DFT results

- clean (111)A surface of InP with 2×2 reconstruction, reaction H2S(g) → SH* + H* (dissociative adsorption; SH goes to the In atom and H to the P atom) at two bonded surface atoms (bare In and bare P), cell cross-section 1.80 nm² parallel to the surface: r²SCAN+rVV10 R(S-In) in the transition-state geometry, new bond 2.66 Å, R(H-P) in the transition-state geometry, new bond 1.65 Å, d(S–H) at the TS (bond cleaved) 1.77 Å, lower bound on the imaginary mode frequency at the first-order saddle point 738 cm-1